When Al_4 cluster on the hydroxylated (-111) surface of monoclinic HfO2 with 2.3 nm⁻² terminal OH and 2.3 nm⁻² bridging OH (unreacted on the surface) is calculated with HSE06+D3(BJ)//r²SCAN+rVV10 (remark: the same calculation in r2SCAN+rVV10 missed its lab check; the flat form isn't level), the energy of the heaped or upright form less the flat-lying form is -0.08 eV. When a 2-atom Rh nucleus on low-cristobalite SiO2(101) covered with 4.9 NH2 per nm² (unreacted on the surface) is calculated with r²SCAN+rVV10 (remark: this method missed its lab check; may include a change of the surface itself; an atom lies within the surface; the surface is metastable, as it has a lower form), the energy of the heaped or upright form less the flat-lying form is 0.86 eV.